{"formula": "TiCoPtAl", "sg": "R3m, no. 160", "case": "neutral Ti vacancy, pure-element reservoirs, 32-atom supercell", "xc": "SevenNet-l3i5 (machine-learned potential)", "E_form [eV]": 2.1}
{"formula": "Sr2ZnNSb", "sg": "P21/m, no. 11", "case": "neutral Sb vacancy, pure-element reservoirs, 30-atom supercell", "xc": "MACE-MPA-0 (machine-learned potential)", "E_form [eV]": 2.6}
{"formula": "Rb2ZnGe", "sg": "Cmcm", "case": "neutral Ge vacancy, 32-atom cell, from the pure elements", "xc": "WC", "remark": "doubtful: it includes the strain energy of another functional's geometry", "E_form [eV]": 2.4}
{"formula": "ScSb5Se3Te6", "sg": "P1, no. 1", "case": "neutral Te vacancy (site 1 of 6), pure-element reservoirs, 30-atom supercell", "xc": "r2SCAN+D3(BJ)", "E_form [eV]": 1.7}
{"formula": "MgCd2Se3", "sg": "Cm", "case": "neutral Mg interstitial, 24-atom cell, from the pure elements", "xc": "r2SCAN-L", "remark": "doubtful: it includes the strain energy of another functional's geometry", "E_form [eV]": 1.3}
{"formula": "In8P6AsSb", "sg": "Pm, no. 6", "case": "neutral P vacancy (site 4 of 6), pure-element reservoirs, 32-atom supercell", "xc": "r2SCAN+D3(BJ)", "E_form [eV]": 2.9}
{"formula": "NbW5Mo2", "sg": "I4/mmm", "case": "neutral W vacancy (next to 8 W), 32-atom cell, from the pure elements", "xc": "GGA-PBEsol", "remark": "doubtful", "E_form [eV]": 4.2}
{"formula": "HfMnIrRh", "sg": "F-43m, no. 216", "case": "neutral Hf antisite on the Rh site, pure-element reservoirs, 32-atom supercell", "xc": "BEEF-vdW", "remark": "doubtful: it includes the strain energy of another functional's geometry", "E_form [eV]": 2.2}
{"formula": "magnesium orthogermanate", "sg": "R-3, no. 148", "case": "neutral Mg vacancy (site 1 of 2), pure-element reservoirs, 42-atom supercell", "xc": "r²SCAN", "E_form [eV]": 10.2}
{"formula": "Sc4CdZnO8", "sg": "F-43m, no. 216", "case": "neutral O vacancy (next to 3 Sc and 1 Zn), pure-element reservoirs, 28-atom supercell", "xc": "HSE06", "E_form [eV]": 5.8}
{"formula": "CaMg5Y4", "sg": "P4/mmm, no. 123", "case": "neutral Y antisite on the Mg site (site 2 of 3), pure-element reservoirs, 40-atom supercell", "xc": "r²SCAN", "E_form [eV]": 0.9}
{"formula": "Pb2SnSeTe2", "sg": "P1", "case": "neutral Se vacancy (next to 3 Pb and 3 Sn), 24-atom cell, from the pure elements", "xc": "GGA-PBEsol", "E_form [eV]": 2.2}
{"formula": "ScZr2Al", "sg": "P4/mmm, no. 123", "case": "neutral interstitial N atom, pure-element reservoirs, 32-atom supercell", "xc": "HSE06", "remark": "doubtful: it includes the strain energy of another functional's geometry", "E_form [eV]": -3.9}
{"formula": "BaPd6Si4", "sg": "P-6m2, no. 187", "case": "neutral Si antisite on the Pd site (11-fold site), pure-element reservoirs, 33-atom supercell", "xc": "r2SCAN+SOC", "remark": "doubtful: it includes the strain energy of another functional's geometry", "E_form [eV]": 2.3}
{"formula": "Sc4Si3", "sg": "I-43d, no. 220", "case": "neutral interstitial B atom, Si-rich limit, 28-atom supercell", "xc": "PET-OMAD-S (machine-learned potential)", "E_form [eV]": 0.7}
{"formula": "Sn2Ge6Se7Te", "sg": "Pm", "case": "neutral Ge vacancy (site 3 of 6), 32-atom cell, from the pure elements", "xc": "rVV10", "remark": "doubtful: the cells may differ in a second way, such as a distortion that only some of them made, so their differences needn't come from the stated change", "E_form [eV]": 1.1}
{"formula": "In3Ga2AlN6", "sg": "P2, no. 3", "case": "neutral N vacancy (next to 2 Ga and 2 In), pure-element reservoirs, 24-atom supercell", "xc": "r²SCAN", "E_form [eV]": 2.7}
{"formula": "Zr2MoN3", "sg": "C2/m, no. 12", "case": "neutral Mo vacancy, pure-element reservoirs, 36-atom supercell", "xc": "r²SCAN", "E_form [eV]": 1.0}
{"formula": "In5Ga2P3As4", "sg": "Cm", "case": "neutral In vacancy (site 3 of 5), 42-atom cell, from the pure elements", "xc": "HSE06", "remark": "doubtful: it includes the strain energy of another functional's geometry", "E_form [eV]": 4.9}
{"formula": "TiNbCAs", "sg": "P-3m1, no. 164", "case": "neutral C antisite on the As site, pure-element reservoirs, 32-atom supercell", "xc": "rev-vdW-DF2", "remark": "doubtful: it includes the strain energy of another functional's geometry", "E_form [eV]": 2.5}
{"formula": "Ru2CoAl3", "sg": "P4/mmm", "case": "neutral Al vacancy (8-fold site), 24-atom cell, from the pure elements", "xc": "LDA", "E_form [eV]": 4.6}
{"formula": "Pb3CdSe3Te", "sg": "R3m, no. 160", "case": "neutral Pb antisite on the Te site, pure-element reservoirs, 32-atom supercell", "xc": "PET-OMat-S (machine-learned potential)", "E_form [eV]": 2.2}
{"formula": "Nb2WMoSe8", "sg": "P1", "case": "neutral Se vacancy (site 7 of 8), 24-atom cell, from the pure elements", "xc": "rVV10", "E_form [eV]": 2.5}
{"formula": "Ca2Rh3AlSi4", "sg": "P-4m2, no. 115", "case": "neutral Si vacancy (site 1 of 3), pure-element reservoirs, 30-atom supercell", "xc": "GGA-PBEsol", "E_form [eV]": 1.8}
{"formula": "Y2Pd3CuGa4", "sg": "P-4m2, no. 115", "case": "neutral Pd vacancy (5-fold site), pure-element reservoirs, 30-atom supercell", "xc": "SOGGA", "remark": "doubtful: it includes the strain energy of another functional's geometry", "E_form [eV]": 1.8}
{"formula": "TiSiC2", "sg": "P-4m2", "case": "neutral Si vacancy, 32-atom cell, from the pure elements", "xc": "GGA-PBEsol", "remark": "doubtful", "E_form [eV]": 7.7}
{"formula": "CrAu6In", "sg": "P4/mmm, no. 123", "case": "neutral Cr antisite on the In site, pure-element reservoirs, 32-atom supercell", "xc": "GGA-PBEsol", "remark": "not the ground state", "E_form [eV]": 0.9}
{"formula": "SnGe7", "sg": "P-4m2", "case": "neutral Ge vacancy (site 4 of 4), 32-atom cell, Sn-rich", "xc": "r²SCAN", "E_form [eV]": 2.8}
{"formula": "Ba8Pt3Pd2", "sg": "C2/m, no. 12", "case": "neutral Pt vacancy (site 1 of 2), pure-element reservoirs, 26-atom supercell", "xc": "r²SCAN", "E_form [eV]": 1.3}
{"formula": "perovskite CsCaH3", "sg": "Pm-3m", "case": "neutral Ca vacancy, 40-atom cell, from the pure elements", "xc": "r²SCAN", "E_form [eV]": 7.7}
{"formula": "MoCo2Al", "sg": "Fm-3m, no. 225", "case": "neutral Co antisite on the Mo site, pure-element reservoirs, 32-atom supercell", "xc": "r²SCAN", "remark": "doubtful: it includes the strain energy of another functional's geometry", "E_form [eV]": -0.1}
{"formula": "MoPd4", "sg": "I4/m", "case": "neutral Pd-on-Mo antisite, 30-atom cell, Pd-rich", "xc": "HSE06", "remark": "doubtful: it includes the strain energy of another functional's geometry", "E_form [eV]": -0.5}